{"compound": "Ag1 Au2 Sr1 Zn2", "space_group": "P3̄m1, #164", "method": "r2SCAN", "N(E) within ~0.2 eV of E_F [states/eV per atom]": 0.343, "ħω_p (directional average) [eV]": 5.564, "ħω_p,ab [eV]": 6.300, "ħω_p,c [eV]": 3.671, "directionally averaged resistivity–mean free path product [10⁻¹⁶ Ω m²]": 14.13, "in-plane ρλ product [10⁻¹⁶ Ω m²]": 11.43}
{"compound": "La1 Rh1 Sn3", "space_group": "I4mm, #107", "method": "PET-OMAD-S (machine-learned potential)", "frequency of the lowest Γ-point optical mode (negative values denote imaginary frequencies) [cm-1]": 60.56}
{"compound": "As1 Bi3 Ga1 In3", "space_group": "R3m, #160", "method": "LDA", "bulk modulus B_0 [GPa]": 45}
{"compound": "Hf4 O1", "space_group": "Pm3̄m, #221", "method": "r²SCAN+SOC", "mean atomic volume [Å³ per atom]": 18.1}
{"compound": "RhPt2Zn", "space_group": "Cmmm", "method": "rev-vdW-DF2", "bulk modulus B_0 [GPa]": 228}
{"compound": "hexagonal InFeO₃", "system": "at p = 3 GPa", "method": "optPBE-vdW", "remark": "not the ground state; doubtful", "frequency of the lowest Γ-point optical mode (negative values denote imaginary frequencies) [cm-1]": 79.20}
{"compound": "Al3 N1 P2", "space_group": "Imm2, #44", "method": "HSE06", "computed energy band gap [eV]": 1.05}
{"compound": "1T-HfSe₂", "system": "at p = 6 GPa", "experimental value": "HfSe2 (P-3m1) at ambient pressure: band gap = 1.1 eV", "method": "HSE06+D3(BJ)", "remark": "doubtful: the gap is so narrow that the bands may be crossed or inverted", "computed energy band gap [eV]": 0.10}
{"compound": "Pd2AuSn", "space_group": "Fm-3m", "method": "HSE06", "remark": "doubtful: it includes the strain energy of another functional's geometry", "heat of formation [eV/atom]": -0.52}
{"compound": "Cd1 Pb2 Sn1 Te4", "space_group": "R3̄m, #166", "method": "PBEsol", "frequency of the lowest Γ-point optical mode (negative values denote imaginary frequencies) [cm-1]": 40.68}
{"compound": "Ca1 Ir1 Ni1 Si2", "space_group": "I4̄m2, #119", "method": "PBEsol", "heat of formation [eV/atom]": -0.80}
{"compound": "Pt1 Sn2 Ti6", "space_group": "P6̄2m, #189", "method": "r2SCAN", "cell parameter a [Å]": 7.559, "lattice parameter c [Å]": 3.291, "ρ [g/cm^3]": 7.340, "average nearest-neighbor distance [Å]": 2.718}
{"compound": "Fe3 Mn5 N2", "space_group": "I4/mmm, #139", "method": "HSE06", "computed energy band gap [eV]": 0.00}
{"compound": "Ba1 Cd1 O6 Se2", "space_group": "R3̄, #148", "system": "using the BaSrSe₂O₆ cell parameters", "method": "HSE06", "computed lowest direct band-gap energy E_dir [eV]": 5.041}
{"compound": "Rb1 Sb1 Zn1", "space_group": "P6̄m2, #187", "method": "TASK", "average electron effective mass [m_0]": 0.08}
{"compound": "K1 Rh1 S2", "space_group": "R3̄m, #166", "method": "MS2", "computed energy band gap [eV]": 1.61}
{"compound": "Ag1 Be1 Na1 Se4 Si1", "space_group": "I4̄, #82", "method": "SCAN+rVV10", "harmonic average of the effective mass of holes over crystal directions [m_0]": 1.206}
{"compound": "InAl3AsSb3", "space_group": "Cm", "system": "+3% biaxial strain in the (001) plane", "method": "PBEsol", "frequency of the lowest Γ-point optical mode (negative values denote imaginary frequencies) [cm-1]": 40.53}
{"compound": "Al3 Pt1 Ru2", "space_group": "Cmmm, #65", "method": "SCAN", "mean atomic volume [Å³ per atom]": 13.1}
{"compound": "AgMg2AlTe4", "space_group": "I-42m", "system": "at 1.5 GPa", "method": "PBEsol", "frequency of the lowest Γ-point optical mode (negative values denote imaginary frequencies) [cm-1]": 30.36}
{"compound": "Ag1 In1 Rh2", "space_group": "P4/mmm, #123", "system": "using the Rh₂ZnIn cell parameters", "method": "PBEsol", "N(E) within ~0.2 eV of E_F [states/eV per atom]": 1.061, "⟨v_F⟩ [10⁵ m/s]": 3.129}
{"compound": "ScHfMo4", "space_group": "F-43m", "system": "at 10 GPa", "method": "LDA", "mean atomic volume [Å³ per atom]": 16.3}
{"compound": "Sc2 Te3", "space_group": "P2₁/m, #11", "method": "HSE06", "computed energy band gap [eV]": 0.97}
{"compound": "LuSeCl", "space_group": "F-43m", "method": "SevenNet-0+D3(BJ) (machine-learned potential)", "heat of formation [eV/atom]": -2.00}